When a (001) slab of monoclinic MoFeSi₂ (space group P2₁) (4.7 Å film) is calculated with PBE, the density of states N(E) averaged over approximately E_F ± 0.2 eV is 0.866 states/eV per atom, the DOS spin polarization near E_F is -32.74 % and the largest on-site spin moment is 1.861 μB.

We ran LDA on a (11-20) film of WN (about 7 Å thick, with Mo for the outermost W) and found that its density of states N(E) averaged over approximately E_F ± 0.2 eV is 0.572 states/eV per atom.

We ran PBE on the (10-11) surface of In (space group R-3m) (14.4 Å film) (remark: doubtful) and found that its density of states N(E) averaged over approximately E_F ± 0.2 eV is 0.568 states/eV per atom.

We ran WC on a (001) slab of rock-salt VC (space group Fm3̄m) (16.5 Å film) and found that its density of states N(E) averaged over approximately E_F ± 0.2 eV is 0.573 states/eV per atom.